PtAu2Zn (P4/mmm), neutral Zn vacancy, 32-atom cell by r²SCAN -> average outward movement of the atoms coordinating the defect site -0.021 Å, maximum host-atom displacement 0.085 Å
tetragonal MgLaSn$_2$ (I$\bar{4}$2m, tetragonal), Zn$_\text{Mg}$, site fraction 1/8 by BLYP -> density of states within about 0.4 eV of the Fermi energy 0.339 states/eV per atom